DFT results

We ran N12 on a (110) film of MgMnAu2 (about 9 Å thick, with Cd for the outermost Mg) and found that its work function is 4.08 eV.

When a (110)-oriented Mg<sub>4</sub>ZrAg<sub>5</sub> surface (P4/mmm) (6.8 Å thick film) is calculated with GGA-PBEsol, the work function is 3.96 eV.